Calculated properties

compound; case; functional; remark; result
uncovered, distorted (100) face of TaN in its cubic phase; "surface Ta atom (bonded to 5 N, and to Cl of the adsorbate; 0.6 Å below the adsorbate-free surface's top heavy atom) beside reacted SiCl2 (split into ClSi (on N and Ta) and Cl (on Ta)), adsorbed at a surface density of 0.65 × 10¹⁴ per cm²"; PBEsol ΔSCF on r²SCAN+rVV10 geometries; "its lab check passed, but had no case like this; the thin slab distorts; the surface is metastable, as it has a lower form; includes a rearrangement of the slab; the slab is probably too thin, so it may be 0.4 eV off; its calibration, in a metal, may not carry over; other products may be lower"; Ta 4f7/2 core-level binding energy (CLBE, Fermi-level reference, aligned to one measured peak) 24.11 eV
bare Ta(110) slab; "surface Ta atom (bonded to 10 Ta, and to Si of the adsorbate; level with the adsorbate-free surface's top heavy atom) beside reacted SiHMe3 (split into C3H9Si (on Ta) and H (on Ta)), adsorbed at a surface density of 0.81 × 10¹⁴ per cm²"; PBEsol ΔSCF on r²SCAN+rVV10 geometries; "its lab check passed, but had no case like this; other products may be lower"; "Ta 4f7/2 core-level binding energy (CLBE, Fermi-level reference, aligned to one measured peak) 21.89 eV; Ta 4f7/2 CLS relative to the substrate component 0.32 eV"